Within r2SCAN + spin-orbit coupling, AuCu3-type In3Y (remark: not checked against measurements) is found to have a Fermi surface area summed over both spins of 26.8 Å⁻², a mean Fermi velocity of 9.53 ×10⁵ m/s and a density of states at the Fermi level of 0.501 states/(eV atom).

Within LAK, BNi4Y in P6/mmm, no. 191 (remark: not checked against measurements) is found to have a Fermi surface area summed over both spins of 19.3 Å⁻², a mean Fermi velocity of 4.33 ×10⁵ m/s and a density of states at the Fermi level of 0.363 states/(eV atom).